Calculated properties

Pb₄SnS₄Se(010) (space group Cm), 8.4 Å film
functional: DFT (PBEsol)
EA: 3.44 eV

Cs₅H₄Br(100) (space group C2/m), 13.2 Å film
functional: DFT (PBEsol)
EA: 0.70 eV

CsLi₂Sb(100) (space group Pmmn), 14.3 Å film
functional: r²SCAN+SOC
EA: 2.05 eV

pseudobrookite-type Sc₂TiO₅(010), 10.2 Å film
functional: r2SCAN meta-GGA
EA: 3.53 eV

SrAuAs(110) (space group I4₁md), 7.7 Å film
functional: HLE17
EA: 4.02 eV

YAgS₂, (001)-oriented film, about 12 Å thick (on the ordered crystal's own axes), with Te for the outermost S
functional: OFR2
EA: 3.84 eV

ordered In₀.₈Ga₀.₂P₀.₈Sb₀.₂(100) (space group Imm2), 4.2 Å film
functional: r2SCAN meta-GGA
EA: 4.01 eV

ordered GaSe₀.₅S₀.₅, nitrogen substituting for sulfur in a sheet, 1 in 8
functional: r2SCAN meta-GGA
EA: 5.53 eV

Pb5STe4 (space group C2/m), (100) surface, 12.9 Å film
functional: DFT (PBEsol)
EA: 4.06 eV

ScCuOS(100) (space group P4/nmm), 10.8 Å film
functional: r2SCAN meta-GGA
remark: doubtful: the cells may differ in a second way, such as a distortion that only some of them made, so their differences needn't come from the stated change
EA: 2.37 eV

Sc₂MoO₆(001) (space group P4₂/mnm), 18.5 Å film
functional: r2SCAN meta-GGA
EA: 2.54 eV

ordered Mg₀.₂₅Cd₀.₅Zn₀.₂₅O(010) (space group C2/m), 7.9 Å film
functional: HISS
EA: 3.84 eV

YSc₂N₃(100) (space group Cmcm), 17.1 Å film
functional: r²SCAN+D3(BJ)
EA: 2.38 eV

InGeI₃(110) (space group Cmcm), 8.3 Å film
functional: DFT-LDA
EA: 3.92 eV

ordered In₀.₂₅Al₀.₇₅As₀.₂₅Sb₀.₇₅(010) (space group Cm), 4.3 Å film
functional: optPBE-vdW
EA: 3.79 eV

In₂GaPSb₂(112̄0) (space group P3m1), 4.4 Å film
functional: HSE06 hybrid DFT
EA: 3.49 eV

ordered GaAs₀.₈Sb₀.₂(100) (space group I4̄), 13.6 Å film
functional: DFT (PBEsol)
EA: 3.92 eV

Mg2C (space group Fm-3m), (110) surface, 15.3 Å film
functional: DFT (PBEsol)
EA: 3.38 eV

La₂SnO₅(100) (space group Pbam), 9.8 Å film
functional: r2SCAN meta-GGA
EA: 3.26 eV

Rb₄IrO₄(100) (space group I4/m), 8.2 Å film
functional: HISS
remark: not the ground state
EA: 0.99 eV

CsReCl6 (space group R-3), (11-20) surface, 4.7 Å film
functional: r2SCAN meta-GGA
EA: 6.19 eV

KLi2As (space group Pmmn), (100) surface, 8.9 Å film
functional: HSE06 hybrid DFT
EA: 2.36 eV

ordered Sn₀.₂Ge₀.₈S₀.₄Se₀.₆(112̄0) (space group R3m), 5.9 Å film
functional: DFT-LDA
remark: doubtful: the cells may differ in a second way, such as a distortion that only some of them made, so their differences needn't come from the stated change
EA: 4.41 eV

InGa₅Te₃Se₃ (space group Cm), 2D sheet, 1 layer
functional: rVV10
remark: doubtful
EA: 4.00 eV